Calculated properties

According to rev-vdW-DF2, N$_2$H$_4$ adsorbed on Ru(0001) already carrying 11.8 F adatoms per square nanometre (surface cell area 1.02 nm²) has a shortest bond from adsorbate N to surface Ru of 2.15 Å, a longest N-H bond length within the adsorbate of 1.04 Å and a N-N bond length within the adsorbate of 1.46 Å.